Within B3LYP-D3(BJ) saddle energies with OrbMol vibrations in Eyring rates, HF + CF₃COOH (T = 120 °C, p = 1000 Pa) (remark: the pressure is the additive's, beside 1,000 Pa of HF) is found to have a fraction of the nitride etch rate due to the additive of 0.99 and a decimal logarithm of the selectivity in favour of nitride of 8.31.